Relaxed structures from a DFT study of the reaction O-InMe2* + H2O → O-InMe(OH)* + CH4 (co-reactant's ligand exchange; following O-H* + InMe3 → O-InMe2* + CH4; the grafted In is bonded to one O and one OH of the surface) on hydroxylated α-Al2O3(0001), with 15.3 bridging OH per nm²

They can include metastable forms, forms that only their symmetry keeps from distorting, and reference structures, such as a clean host or a free molecule. Many lattices were held, and may come from another functional. Learned potentials proposed many of the starting structures, and made any amorphous part.

A slab (49 Al, 2 C, 28 H, 1 In and 85 O atoms), relaxed in r2SCAN+rVV10 with the first 35 atoms held:
165
Lattice="12.5758 0 0 -6.2879 10.891 0 0 0 22.5" pbc="T T F"
Al 0.001 0 6
Al 8.085 1.556 6
Al 3.594 3.112 6
Al -0.897 4.668 6
Al 7.187 6.224 6
Al 2.696 7.78 6
Al -1.796 9.335 6
O 11.002 0.59 6.137
O 1.299 1.069 6.137
O 3.871 1.453 6.137
O 6.511 2.146 6.137
O 9.383 2.625 6.137
O -0.621 3.009 6.137
O 2.019 3.702 6.137
O 4.892 4.181 6.137
O 7.464 4.565 6.137
O -2.472 5.258 6.137
O 0.401 5.737 6.137
O 2.972 6.121 6.137
O 5.612 6.814 6.137
O -4.091 7.293 6.137
O -1.519 7.677 6.137
O 1.121 8.369 6.137
O 3.994 8.848 6.137
O 6.565 9.233 6.137
O -3.37 9.925 6.137
O -0.498 10.404 6.137
O 2.074 10.788 6.137
Al 5.39 1.038 7.002
Al 0.899 2.594 7.002
Al 8.984 4.149 7.002
Al 4.492 5.705 7.002
Al 0.001 7.261 7.002
Al -4.49 8.817 7.002
Al 3.594 10.373 7.002
Al 2.695 0.52 7.278
Al 10.781 2.076 7.279
Al 6.289 3.631 7.279
Al 1.796 5.185 7.28
Al -2.695 6.74 7.278
Al 5.392 8.299 7.279
Al 0.899 9.855 7.277
O 4.28 0.065 8.281
O 6.788 0.557 8.279
O 9.599 0.932 8.276
O -0.213 1.624 8.276
O 2.298 2.116 8.274
O 5.108 2.488 8.279
O 7.867 3.177 8.279
O 10.378 3.67 8.275
O 0.614 4.049 8.281
O 3.378 4.736 8.28
O 5.886 5.225 8.276
O 8.697 5.598 8.277
O -1.115 6.291 8.281
O 1.397 6.784 8.276
O 4.205 7.154 8.277
O 6.971 7.847 8.276
O -3.092 8.336 8.277
O -0.283 8.711 8.28
O 2.48 9.402 8.278
O 4.994 9.897 8.276
O -4.77 10.267 8.275
Al 8.088 1.557 9.148
Al 3.594 3.11 9.147
Al 7.183 6.221 9.148
Al 2.694 7.777 9.14
Al -1.798 9.332 9.146
Al 0.009 0.004 9.15
Al -0.904 4.666 9.165
Al 5.39 1.034 9.608
Al 0.897 2.601 9.611
Al 8.979 4.15 9.61
Al 4.483 5.706 9.612
Al -0.005 7.263 9.601
Al -4.492 8.816 9.603
Al 3.603 10.379 9.602
O 3.823 8.743 10.448
O 8.369 0.123 10.455
O 11.192 0.483 10.463
O 1.118 0.965 10.458
O 3.874 1.673 10.458
O 6.694 2.026 10.469
O 9.193 2.518 10.463
O -0.624 3.235 10.453
O 2.213 3.596 10.46
O 4.7 4.078 10.472
O 7.452 4.784 10.458
O -2.286 5.137 10.464
O 0.205 5.655 10.471
O 2.961 6.339 10.472
O 5.799 6.704 10.454
O 8.291 7.181 10.453
O -1.521 7.895 10.471
O 1.309 8.261 10.466
O 6.574 9.464 10.456
O -3.179 9.811 10.457
O -0.675 10.288 10.474
Al 2.703 0.514 11.384
Al 10.782 2.083 11.383
Al 6.287 3.625 11.388
Al 1.757 5.179 11.405
Al -2.723 6.715 11.372
Al 5.419 8.311 11.382
Al 0.923 9.855 11.362
Al -0.012 0.037 11.721
Al 8.063 1.575 11.717
Al 3.57 3.131 11.708
Al 7.143 6.238 11.717
Al 2.744 7.808 11.69
Al -1.818 9.337 11.706
Al -0.879 4.682 11.759
O 4.264 7.326 12.527
O 6.948 0.414 12.609
H 4.823 0.596 12.65
O 9.603 1.101 12.565
O -0.415 1.562 12.616
O 2.452 1.995 12.581
H 0.319 2.206 12.618
O 5.106 2.651 12.562
O 7.651 3.09 12.626
O -2.043 3.554 12.609
H 8.402 3.711 12.65
O 0.641 4.285 12.593
O 6.015 5.108 12.604
O 8.672 5.748 12.552
O -1.416 6.186 12.637
O 6.775 7.77 12.616
O -2.968 8.223 12.578
H 7.542 8.37 12.635
O -0.267 8.819 12.608
O 2.29 9.319 12.603
O 5.147 9.792 12.592
H 3.037 9.945 12.641
O -4.761 10.443 12.563
O -2.204 10.853 12.625
O 3.155 4.659 12.653
H 3.921 5.265 12.696
O 1.638 6.736 12.675
H 0.834 7.277 12.733
H -0.81 6.92 12.771
H 7.385 0.137 13.421
H 2.791 1.75 13.446
H -1.643 3.275 13.438
H 6.397 4.843 13.446
H 5.501 9.495 13.435
H 9.772 1.377 13.467
H 5.279 2.893 13.472
H 8.886 5.959 13.46
H 4.436 7.415 13.466
H -2.688 7.978 13.463
H -0.175 9.246 13.465
H -4.595 10.704 13.47
H 2.503 6.802 14.144
In 1.428 4.543 14.506
O 2.967 6.464 14.955
H 3.491 2.819 15.131
H -0.016 6.817 15.149
H 1.939 1.984 15.402
H -1.046 5.412 15.402
C 2.474 2.931 15.52
C -0.034 5.8 15.554
H 2.537 6.911 15.693
H 2.546 3.14 16.59
H 0.164 5.844 16.629

A slab (49 Al, 2 C, 28 H, 1 In and 85 O atoms), relaxed in r2SCAN+rVV10 with the first 35 atoms held:
165
Lattice="12.5758 0 0 -6.2879 10.891 0 0 0 22.5" pbc="T T F"
Al 0.001 0 6
Al 8.085 1.556 6
Al 3.594 3.112 6
Al -0.897 4.668 6
Al 7.187 6.224 6
Al 2.696 7.78 6
Al -1.796 9.335 6
O 11.002 0.59 6.137
O 1.299 1.069 6.137
O 3.871 1.453 6.137
O 6.511 2.146 6.137
O 9.383 2.625 6.137
O -0.621 3.009 6.137
O 2.019 3.702 6.137
O 4.892 4.181 6.137
O 7.464 4.565 6.137
O -2.472 5.258 6.137
O 0.401 5.737 6.137
O 2.972 6.121 6.137
O 5.612 6.814 6.137
O -4.091 7.293 6.137
O -1.519 7.677 6.137
O 1.121 8.369 6.137
O 3.994 8.848 6.137
O 6.565 9.233 6.137
O -3.37 9.925 6.137
O -0.498 10.404 6.137
O 2.074 10.788 6.137
Al 5.39 1.038 7.002
Al 0.899 2.594 7.002
Al 8.984 4.149 7.002
Al 4.492 5.705 7.002
Al 0.001 7.261 7.002
Al -4.49 8.817 7.002
Al 3.594 10.373 7.002
Al 2.694 0.519 7.278
Al 10.781 2.076 7.281
Al 6.291 3.631 7.278
Al 1.795 5.187 7.277
Al -2.695 6.74 7.278
Al 5.391 8.299 7.281
Al 0.901 9.856 7.277
O 4.279 0.066 8.281
O 6.789 0.557 8.28
O 9.602 0.933 8.276
O -0.212 1.621 8.28
O 2.299 2.113 8.271
O 5.11 2.485 8.277
O 7.869 3.177 8.279
O 10.38 3.67 8.277
O 0.615 4.047 8.281
O 3.377 4.734 8.277
O 5.887 5.225 8.275
O 8.698 5.598 8.277
O -1.118 6.293 8.275
O 1.397 6.788 8.272
O 4.206 7.154 8.277
O 6.97 7.847 8.277
O -3.094 8.337 8.276
O -0.285 8.714 8.28
O 2.48 9.403 8.28
O 4.993 9.896 8.279
O -4.772 10.267 8.278
Al 3.597 3.108 9.136
Al 7.184 6.222 9.15
Al 2.695 7.78 9.147
Al -1.803 9.333 9.145
Al 8.093 1.557 9.151
Al -0.907 4.668 9.166
Al -6.282 10.889 9.159
Al 5.396 1.033 9.607
Al 0.892 2.59 9.605
Al 8.983 4.151 9.613
Al 4.491 5.709 9.608
Al -0.009 7.275 9.591
Al -4.5 8.816 9.609
Al 3.607 10.376 9.61
O 2.217 3.579 10.45
O 0.197 5.66 10.442
O 8.371 0.127 10.454
O 11.195 0.488 10.468
O 1.123 0.966 10.465
O 3.875 1.667 10.46
O 6.697 2.028 10.468
O 9.199 2.523 10.467
O -0.611 3.24 10.462
O 4.703 4.07 10.461
O 7.453 4.786 10.458
O -2.281 5.136 10.471
O 2.952 6.334 10.455
O 5.797 6.707 10.456
O 8.293 7.18 10.453
O -1.524 7.893 10.47
O 1.307 8.256 10.468
O 3.82 8.737 10.457
O 6.569 9.462 10.468
O -3.181 9.811 10.459
O -0.676 10.287 10.472
Al 1.752 5.171 11.309
Al 2.701 0.51 11.385
Al 10.791 2.093 11.394
Al 6.294 3.627 11.389
Al -2.723 6.709 11.373
Al 5.406 8.303 11.427
Al 0.927 9.858 11.358
Al -0.014 0.033 11.733
Al 8.069 1.58 11.721
Al 3.582 3.112 11.692
Al 7.144 6.243 11.716
Al 2.744 7.805 11.715
Al -1.818 9.336 11.705
Al -0.849 4.691 11.774
O 4.243 7.344 12.549
O 6.942 0.421 12.604
H 4.848 0.578 12.639
O 9.608 1.116 12.569
O -0.407 1.564 12.623
O 2.477 2.005 12.624
O 5.112 2.656 12.564
O 7.651 3.095 12.626
O -2.009 3.566 12.625
O 0.694 4.349 12.591
O 3.206 4.678 12.593
O 5.998 5.117 12.578
H 3.993 5.264 12.631
O 8.674 5.745 12.552
O -1.398 6.203 12.649
O 6.785 7.769 12.621
O -2.968 8.223 12.577
H 7.548 8.372 12.634
O -0.266 8.812 12.594
O 2.274 9.328 12.596
O 5.14 9.8 12.596
H 3.033 9.937 12.649
O -4.754 10.452 12.569
O -2.196 10.855 12.627
H 0.328 2.205 12.661
H 8.392 3.726 12.659
O 1.604 6.731 12.669
H -0.814 6.967 12.709
H 0.813 7.295 12.714
H 7.366 0.136 13.42
H 2.908 1.682 13.422
H -1.596 3.279 13.446
H 9.774 1.38 13.475
H 5.294 2.898 13.473
H 6.283 4.912 13.472
H 8.871 5.958 13.464
H 4.232 7.169 13.511
H -2.69 7.98 13.463
H -0.149 9.19 13.47
H 5.415 9.482 13.46
H -4.609 10.706 13.48
In 1.802 5.113 14.261
O 3.473 6.23 14.891
H 1.306 8.15 15.135
H -0.31 7.386 15.249
H 0.172 3.44 15.658
C 0.379 8.098 15.711
H 3.517 6.36 15.842
H -0.094 9.083 15.751
C 0.908 4.173 15.992
H 1.682 3.666 16.573
H 0.421 4.912 16.63
H 0.598 7.774 16.728

A slab (49 Al, 2 C, 28 H, 1 In and 85 O atoms), relaxed in r2SCAN+rVV10 with the first 35 atoms held:
165
Lattice="12.5758 0 0 -6.2879 10.891 0 0 0 22.5" pbc="T T F"
Al 0.001 0 6
Al 8.085 1.556 6
Al 3.594 3.112 6
Al -0.897 4.668 6
Al 7.187 6.224 6
Al 2.696 7.78 6
Al -1.796 9.335 6
O 11.002 0.59 6.137
O 1.299 1.069 6.137
O 3.871 1.453 6.137
O 6.511 2.146 6.137
O 9.383 2.625 6.137
O -0.621 3.009 6.137
O 2.019 3.702 6.137
O 4.892 4.181 6.137
O 7.464 4.565 6.137
O -2.472 5.258 6.137
O 0.401 5.737 6.137
O 2.972 6.121 6.137
O 5.612 6.814 6.137
O -4.091 7.293 6.137
O -1.519 7.677 6.137
O 1.121 8.369 6.137
O 3.994 8.848 6.137
O 6.565 9.233 6.137
O -3.37 9.925 6.137
O -0.498 10.404 6.137
O 2.074 10.788 6.137
Al 5.39 1.038 7.002
Al 0.899 2.594 7.002
Al 8.984 4.149 7.002
Al 4.492 5.705 7.002
Al 0.001 7.261 7.002
Al -4.49 8.817 7.002
Al 3.594 10.373 7.002
Al 2.695 0.518 7.277
Al 10.78 2.076 7.28
Al 6.291 3.632 7.278
Al 1.795 5.187 7.28
Al -2.693 6.741 7.279
Al 5.39 8.299 7.28
Al 0.9 9.854 7.277
O 4.277 0.067 8.277
O 6.789 0.559 8.276
O 9.601 0.931 8.278
O -0.214 1.621 8.277
O 2.296 2.116 8.277
O 5.109 2.491 8.277
O 7.868 3.179 8.277
O 10.38 3.671 8.275
O 0.616 4.042 8.284
O 3.378 4.734 8.282
O 5.886 5.226 8.281
O 8.698 5.6 8.275
O -1.114 6.291 8.275
O 1.399 6.78 8.275
O 4.206 7.154 8.282
O 6.969 7.846 8.28
O -3.094 8.338 8.275
O -0.283 8.712 8.273
O 2.483 9.403 8.276
O 4.992 9.894 8.279
O -4.773 10.267 8.276
Al 0.002 0.001 9.144
Al 8.09 1.556 9.149
Al 3.595 3.11 9.139
Al 2.691 7.78 9.148
Al -1.793 9.332 9.145
Al -0.905 4.668 9.166
Al 7.187 6.221 9.151
Al 5.397 1.034 9.601
Al 0.893 2.602 9.609
Al 8.985 4.151 9.609
Al 4.484 5.709 9.613
Al -0.003 7.262 9.605
Al -4.492 8.813 9.604
Al 3.594 10.374 9.609
O 3.877 1.676 10.447
O 0.2 5.629 10.448
O 1.312 8.267 10.442
O 8.362 0.118 10.459
O 11.19 0.479 10.473
O 1.116 0.967 10.459
O 6.697 2.031 10.461
O 9.19 2.514 10.454
O -0.63 3.221 10.46
O 2.219 3.592 10.476
O 4.705 4.081 10.48
O 7.462 4.79 10.46
O -2.286 5.142 10.46
O 2.966 6.328 10.479
O 5.795 6.7 10.47
O 8.296 7.185 10.461
O -1.52 7.902 10.458
O 3.814 8.739 10.464
O 6.567 9.458 10.459
O -3.183 9.812 10.456
O -0.683 10.297 10.46
Al 2.704 0.514 11.36
Al 10.762 2.082 11.389
Al 6.306 3.628 11.383
Al 1.742 5.178 11.39
Al -2.691 6.727 11.378
Al 5.397 8.298 11.388
Al 0.903 9.847 11.379
Al -0.008 0.017 11.706
Al 8.068 1.567 11.718
Al 3.603 3.116 11.691
Al 7.163 6.242 11.721
Al 2.687 7.799 11.709
Al -1.819 9.347 11.712
Al -0.888 4.671 11.766
O 1.53 6.69 12.524
O 6.942 0.436 12.607
H 4.84 0.587 12.627
O 9.605 1.107 12.574
O -0.383 1.558 12.615
O 2.483 2.001 12.599
H 0.324 2.233 12.565
O 5.131 2.645 12.554
O 7.667 3.096 12.617
O 10.508 3.561 12.575
H 8.433 3.699 12.631
O 0.639 4.233 12.591
O 6.042 5.104 12.616
O 8.702 5.769 12.564
O -1.331 6.217 12.618
H -0.58 6.838 12.62
O 4.22 7.321 12.575
O 6.768 7.768 12.623
O -2.948 8.222 12.599
H 7.535 8.369 12.637
O -0.279 8.881 12.568
O 2.275 9.315 12.619
O 5.161 9.788 12.616
O -4.752 10.444 12.551
O -2.215 10.878 12.613
O 3.181 4.607 12.72
H 3.019 9.943 12.653
H 3.907 5.264 12.774
H 7.347 0.156 13.433
H 2.911 1.64 13.381
H 6.467 4.81 13.428
H -2.548 7.928 13.423
H 5.571 9.483 13.431
H 9.736 1.356 13.496
H 5.328 2.863 13.465
H -1.898 3.364 13.505
H 8.875 6.027 13.47
H 1.556 6.603 13.479
H 4.356 7.619 13.476
H -0.13 9.182 13.466
H -4.555 10.663 13.462
H -0.956 1.725 14.158
In 1.644 4.191 14.385
O 11.031 2.039 14.899
H 1.31 1.545 15.05
H 0.604 6.593 15.329
H 2.375 6.742 15.34
C 1.889 2.348 15.514
C 1.539 6.061 15.53
H 2.939 2.04 15.556
H 11.48 1.843 15.725
H 1.548 2.488 16.543
H 1.558 5.81 16.593

A slab (49 Al, 2 C, 28 H, 1 In and 85 O atoms), relaxed in r2SCAN+rVV10 with the first 35 atoms held:
165
Lattice="12.5758 0 0 -6.2879 10.891 0 0 0 22.5" pbc="T T F"
Al 0.001 0 6
Al 8.085 1.556 6
Al 3.594 3.112 6
Al -0.897 4.668 6
Al 7.187 6.224 6
Al 2.696 7.78 6
Al -1.796 9.335 6
O 11.002 0.59 6.137
O 1.299 1.069 6.137
O 3.871 1.453 6.137
O 6.511 2.146 6.137
O 9.383 2.625 6.137
O -0.621 3.009 6.137
O 2.019 3.702 6.137
O 4.892 4.181 6.137
O 7.464 4.565 6.137
O -2.472 5.258 6.137
O 0.401 5.737 6.137
O 2.972 6.121 6.137
O 5.612 6.814 6.137
O -4.091 7.293 6.137
O -1.519 7.677 6.137
O 1.121 8.369 6.137
O 3.994 8.848 6.137
O 6.565 9.233 6.137
O -3.37 9.925 6.137
O -0.498 10.404 6.137
O 2.074 10.788 6.137
Al 5.39 1.038 7.002
Al 0.899 2.594 7.002
Al 8.984 4.149 7.002
Al 4.492 5.705 7.002
Al 0.001 7.261 7.002
Al -4.49 8.817 7.002
Al 3.594 10.373 7.002
Al 2.694 0.518 7.278
Al 10.781 2.076 7.28
Al 6.29 3.631 7.278
Al 1.795 5.187 7.28
Al -2.693 6.742 7.279
Al 5.39 8.299 7.28
Al 0.899 9.854 7.277
O 4.276 0.068 8.277
O 6.788 0.56 8.276
O 9.599 0.932 8.275
O -0.213 1.622 8.276
O 2.297 2.116 8.278
O 5.109 2.491 8.278
O 7.869 3.179 8.278
O 10.381 3.671 8.276
O 0.618 4.043 8.282
O 3.379 4.733 8.281
O 5.887 5.226 8.282
O 8.699 5.6 8.277
O -1.115 6.29 8.277
O 1.399 6.781 8.273
O 4.208 7.152 8.282
O 6.969 7.845 8.281
O -3.096 8.338 8.276
O -0.285 8.712 8.272
O 2.482 9.403 8.274
O 4.993 9.893 8.276
O -4.776 10.266 8.279
Al 8.09 1.555 9.148
Al 3.594 3.111 9.139
Al 7.187 6.221 9.147
Al 2.691 7.779 9.147
Al -1.796 9.333 9.146
Al 0 0.001 9.152
Al -0.9 4.667 9.165
Al 5.395 1.035 9.602
Al 0.896 2.599 9.611
Al 8.989 4.149 9.607
Al 4.485 5.711 9.615
Al -0.003 7.264 9.603
Al -4.497 8.816 9.606
Al 3.594 10.371 9.606
O 3.875 1.676 10.45
O 0.2 5.632 10.448
O 1.31 8.267 10.439
O 8.362 0.121 10.456
O 11.19 0.48 10.456
O 1.114 0.964 10.461
O 6.698 2.033 10.462
O 9.195 2.518 10.461
O -0.624 3.227 10.457
O 2.219 3.593 10.477
O 4.707 4.081 10.48
O 7.463 4.787 10.459
O -2.284 5.136 10.469
O 2.963 6.326 10.474
O 5.799 6.701 10.478
O 8.298 7.183 10.463
O -1.521 7.903 10.457
O 3.808 8.734 10.453
O 6.563 9.452 10.469
O -3.187 9.812 10.459
O -0.685 10.298 10.459
Al 2.695 0.513 11.369
Al 10.78 2.075 11.378
Al 6.304 3.628 11.382
Al 1.743 5.182 11.391
Al -2.684 6.729 11.375
Al 5.382 8.3 11.397
Al 0.902 9.846 11.376
Al 12.553 0.02 11.726
Al 8.066 1.569 11.714
Al 3.602 3.114 11.69
Al 7.175 6.231 11.709
Al 2.688 7.798 11.708
Al -1.821 9.351 11.712
Al -0.882 4.675 11.762
O 1.529 6.697 12.526
O 6.942 0.438 12.606
H 4.835 0.591 12.629
O 9.606 1.099 12.561
O -0.423 1.549 12.617
O 2.478 2.007 12.6
H 0.306 2.196 12.611
O 5.132 2.649 12.554
O 7.67 3.095 12.623
O -2.043 3.55 12.614
H 8.435 3.698 12.641
O 0.638 4.257 12.607
O 6.055 5.11 12.622
O 8.713 5.757 12.556
O -1.331 6.221 12.618
H -0.575 6.835 12.625
O 4.217 7.321 12.573
O 6.804 7.764 12.63
O -2.952 8.223 12.597
H 7.557 8.388 12.613
O -0.282 8.884 12.567
O 2.273 9.319 12.61
O 5.128 9.784 12.575
H 3.027 9.935 12.629
O -4.761 10.447 12.561
O -2.218 10.88 12.615
O 3.188 4.611 12.709
H 3.906 5.277 12.765
H 7.356 0.144 13.422
H 2.886 1.643 13.392
H -1.636 3.253 13.434
H 6.484 4.798 13.425
H -2.555 7.933 13.424
H 9.77 1.366 13.466
H 5.321 2.865 13.467
H 8.915 5.989 13.462
H 1.598 6.605 13.479
H 4.339 7.581 13.496
H -0.131 9.183 13.465
H 5.291 9.587 13.505
H -4.61 10.677 13.479
H 6.196 7.89 14.176
In 1.685 4.21 14.386
O 5.569 8.191 14.889
H 1.02 1.638 15.005
H 2.719 6.667 15.262
H 0.949 6.725 15.402
H 2.713 1.892 15.5
C 1.713 2.336 15.481
C 1.829 6.085 15.523
H 5.936 7.932 15.737
H 1.406 2.496 16.517
H 1.902 5.827 16.583

A slab (49 Al, 2 C, 28 H, 1 In and 85 O atoms), relaxed in r2SCAN+rVV10 with the first 35 atoms held:
165
Lattice="12.5758 0 0 -6.2879 10.891 0 0 0 22.5" pbc="T T F"
Al 0.001 0 6
Al 8.085 1.556 6
Al 3.594 3.112 6
Al -0.897 4.668 6
Al 7.187 6.224 6
Al 2.696 7.78 6
Al -1.796 9.335 6
O 11.002 0.59 6.137
O 1.299 1.069 6.137
O 3.871 1.453 6.137
O 6.511 2.146 6.137
O 9.383 2.625 6.137
O -0.621 3.009 6.137
O 2.019 3.702 6.137
O 4.892 4.181 6.137
O 7.464 4.565 6.137
O -2.472 5.258 6.137
O 0.401 5.737 6.137
O 2.972 6.121 6.137
O 5.612 6.814 6.137
O -4.091 7.293 6.137
O -1.519 7.677 6.137
O 1.121 8.369 6.137
O 3.994 8.848 6.137
O 6.565 9.233 6.137
O -3.37 9.925 6.137
O -0.498 10.404 6.137
O 2.074 10.788 6.137
Al 5.39 1.038 7.002
Al 0.899 2.594 7.002
Al 8.984 4.149 7.002
Al 4.492 5.705 7.002
Al 0.001 7.261 7.002
Al -4.49 8.817 7.002
Al 3.594 10.373 7.002
Al 2.695 0.519 7.277
Al 10.78 2.076 7.28
Al 6.291 3.632 7.279
Al 1.795 5.187 7.28
Al -2.693 6.741 7.279
Al 5.39 8.299 7.281
Al 0.9 9.854 7.277
O 4.275 0.067 8.276
O 6.788 0.559 8.275
O 9.599 0.931 8.278
O -0.214 1.622 8.276
O 2.297 2.116 8.277
O 5.108 2.49 8.277
O 7.87 3.178 8.278
O 10.38 3.671 8.276
O 0.617 4.043 8.282
O 3.379 4.734 8.281
O 5.887 5.225 8.282
O 8.699 5.6 8.277
O -1.115 6.29 8.276
O 1.399 6.78 8.275
O 4.206 7.153 8.282
O 6.969 7.846 8.281
O -3.095 8.34 8.276
O -0.283 8.711 8.271
O 2.483 9.403 8.275
O 4.992 9.893 8.277
O -4.773 10.267 8.278
Al 0 0 9.147
Al 3.595 3.111 9.138
Al 2.691 7.78 9.149
Al -1.793 9.333 9.14
Al 8.089 1.555 9.152
Al -0.903 4.668 9.164
Al 7.187 6.221 9.152
Al 5.399 1.033 9.6
Al 0.894 2.603 9.609
Al 8.986 4.149 9.61
Al 4.484 5.71 9.614
Al -0.001 7.264 9.604
Al -4.495 8.814 9.606
Al 3.59 10.372 9.61
O 0.199 5.631 10.446
O -1.525 7.899 10.45
O 1.313 8.268 10.439
O 8.358 0.119 10.461
O 11.188 0.476 10.463
O 1.113 0.968 10.456
O 3.876 1.672 10.45
O 6.699 2.035 10.457
O 9.195 2.516 10.463
O -0.627 3.226 10.456
O 2.22 3.594 10.476
O 4.706 4.079 10.48
O 7.464 4.789 10.462
O -2.287 5.136 10.471
O 2.966 6.327 10.48
O 5.797 6.7 10.471
O 8.297 7.186 10.463
O 3.816 8.738 10.461
O 6.57 9.46 10.464
O -3.187 9.814 10.465
O -0.687 10.294 10.455
Al 2.689 0.516 11.358
Al 10.776 2.077 11.382
Al 6.308 3.627 11.383
Al 1.74 5.182 11.391
Al -2.693 6.728 11.378
Al 5.399 8.298 11.39
Al 0.901 9.841 11.398
Al 12.555 0.027 11.714
Al 8.066 1.562 11.721
Al 3.603 3.119 11.689
Al 7.164 6.242 11.723
Al 2.69 7.802 11.709
Al -1.81 9.338 11.697
Al -0.886 4.677 11.761
H 4.855 0.621 12.533
O 5.13 2.642 12.55
O 1.535 6.693 12.52
O 4.1 0.002 12.614
O 6.917 0.444 12.575
O 9.609 1.092 12.558
O -0.419 1.553 12.616
O 2.478 2.004 12.588
H 0.301 2.212 12.601
O 7.667 3.088 12.626
O -2.048 3.552 12.611
O 0.636 4.248 12.6
O 6.044 5.101 12.614
O 8.705 5.769 12.566
O -1.33 6.224 12.614
H -0.585 6.851 12.612
O 4.223 7.316 12.574
O 6.771 7.766 12.627
O -2.939 8.232 12.61
O -0.281 8.88 12.564
O 2.275 9.312 12.618
O 5.157 9.78 12.613
O -4.759 10.461 12.571
H 8.431 3.694 12.652
O 3.186 4.61 12.719
H 7.535 8.369 12.651
H 3.008 9.949 12.659
H 3.908 5.271 12.77
H 2.881 1.673 13.396
H -1.658 3.259 13.44
H 6.457 4.809 13.432
H -2.511 7.922 13.415
H 5.57 9.492 13.432
H 7.122 0.21 13.484
H 9.769 1.327 13.473
H 5.34 2.823 13.466
H 8.878 6.033 13.47
H 1.523 6.636 13.477
H 4.354 7.621 13.473
H -0.182 9.16 13.483
H -4.638 10.769 13.471
H -1.585 10.544 14.265
In 1.669 4.223 14.384
H 1.161 1.619 15.038
O -0.919 10.336 14.959
H 2.414 6.76 15.346
H 2.866 1.956 15.447
H 0.645 6.629 15.352
C 1.844 2.351 15.477
C 1.576 6.085 15.541
H -1.412 10.079 15.743
H 1.582 2.497 16.527
H 1.601 5.826 16.602

A slab (49 Al, 2 C, 28 H, 1 In and 85 O atoms), relaxed in r2SCAN+rVV10 with the first 35 atoms held:
165
Lattice="12.5758 0 0 -6.2879 10.891 0 0 0 22.5" pbc="T T F"
Al 0.001 0 6
Al 8.085 1.556 6
Al 3.594 3.112 6
Al -0.897 4.668 6
Al 7.187 6.224 6
Al 2.696 7.78 6
Al -1.796 9.335 6
O 11.002 0.59 6.137
O 1.299 1.069 6.137
O 3.871 1.453 6.137
O 6.511 2.146 6.137
O 9.383 2.625 6.137
O -0.621 3.009 6.137
O 2.019 3.702 6.137
O 4.892 4.181 6.137
O 7.464 4.565 6.137
O -2.472 5.258 6.137
O 0.401 5.737 6.137
O 2.972 6.121 6.137
O 5.612 6.814 6.137
O -4.091 7.293 6.137
O -1.519 7.677 6.137
O 1.121 8.369 6.137
O 3.994 8.848 6.137
O 6.565 9.233 6.137
O -3.37 9.925 6.137
O -0.498 10.404 6.137
O 2.074 10.788 6.137
Al 5.39 1.038 7.002
Al 0.899 2.594 7.002
Al 8.984 4.149 7.002
Al 4.492 5.705 7.002
Al 0.001 7.261 7.002
Al -4.49 8.817 7.002
Al 3.594 10.373 7.002
Al 2.695 0.519 7.278
Al 10.78 2.075 7.279
Al 6.289 3.631 7.28
Al 1.797 5.187 7.279
Al -2.694 6.742 7.278
Al 5.39 8.299 7.28
Al 0.899 9.855 7.278
O 4.276 0.067 8.278
O 6.788 0.56 8.277
O 9.599 0.932 8.276
O -0.214 1.621 8.275
O 2.297 2.115 8.275
O 5.108 2.489 8.278
O 7.869 3.179 8.279
O 10.38 3.674 8.276
O 0.618 4.044 8.278
O 3.379 4.734 8.28
O 5.888 5.225 8.28
O 8.7 5.6 8.279
O -1.116 6.291 8.277
O 1.398 6.782 8.274
O 4.207 7.154 8.28
O 6.97 7.845 8.28
O -3.093 8.337 8.278
O -0.285 8.711 8.276
O 2.481 9.402 8.276
O 4.992 9.893 8.276
O -4.773 10.266 8.277
Al 0.001 0 9.148
Al 8.089 1.556 9.149
Al 3.593 3.111 9.145
Al 2.693 7.777 9.147
Al -1.796 9.334 9.147
Al -0.898 4.669 9.152
Al 7.186 6.22 9.15
Al 5.392 1.037 9.604
Al 0.899 2.598 9.609
Al 8.986 4.152 9.61
Al 4.482 5.707 9.614
Al -0.001 7.263 9.604
Al -4.496 8.815 9.607
Al 3.593 10.372 9.606
O -0.63 3.225 10.443
O 1.309 8.266 10.446
O 8.361 0.122 10.458
O 11.187 0.475 10.46
O 1.115 0.963 10.457
O 3.873 1.674 10.453
O 6.697 2.033 10.464
O 9.194 2.518 10.46
O 2.216 3.59 10.467
O 4.706 4.078 10.476
O 7.465 4.79 10.465
O -2.283 5.145 10.477
O 0.203 5.635 10.451
O 2.965 6.332 10.474
O 5.796 6.7 10.468
O 8.298 7.185 10.464
O -1.518 7.894 10.47
O 3.81 8.739 10.46
O 6.565 9.456 10.462
O -3.185 9.81 10.461
O -0.685 10.296 10.46
Al 2.696 0.514 11.374
Al 10.777 2.073 11.383
Al 6.298 3.629 11.387
Al 1.759 5.175 11.409
Al -2.697 6.731 11.383
Al 5.393 8.298 11.389
Al 0.903 9.85 11.377
Al 12.556 0.025 11.715
Al 8.064 1.573 11.716
Al 3.589 3.12 11.701
Al -0.874 4.654 11.723
Al 7.161 6.243 11.717
Al 2.682 7.8 11.706
Al -1.817 9.354 11.712
O 6.942 0.438 12.606
H 4.824 0.598 12.638
O 9.604 1.098 12.563
O -0.425 1.551 12.607
O 2.463 1.999 12.594
H 0.3 2.203 12.61
O 5.124 2.647 12.558
O 7.667 3.095 12.625
O -2.049 3.56 12.592
H 8.43 3.7 12.649
O 0.635 4.254 12.583
O 6.044 5.106 12.615
O 8.704 5.777 12.579
O 1.527 6.703 12.551
H -0.537 6.816 12.618
O 4.214 7.32 12.57
O 6.766 7.766 12.625
O -2.941 8.218 12.601
H 7.517 8.385 12.642
O -0.28 8.885 12.572
O 2.275 9.32 12.616
O 5.146 9.781 12.605
H 3.026 9.94 12.641
O -4.767 10.444 12.566
O -2.219 10.875 12.618
O 3.164 4.613 12.689
O -1.3 6.204 12.657
H 3.899 5.254 12.751
H 7.357 0.153 13.426
H 2.848 1.676 13.414
H 6.459 4.813 13.432
H -2.551 7.965 13.441
H 5.54 9.501 13.436
H 9.781 1.36 13.467
H 5.304 2.881 13.469
H -1.707 3.322 13.46
H 8.811 6.095 13.477
H 1.734 6.559 13.479
H 4.349 7.612 13.473
H -0.125 9.208 13.461
H -4.61 10.719 13.471
H -1.109 5.472 14.181
In 1.464 4.231 14.472
H 0.83 1.622 14.936
O -0.881 4.907 14.975
H 3.2 6.258 15.274
H 1.562 6.933 15.37
H 2.496 1.882 15.528
C 1.488 2.308 15.475
C 2.161 6.029 15.53
H -0.966 5.471 15.75
H 1.126 2.416 16.5
H 2.126 5.807 16.601
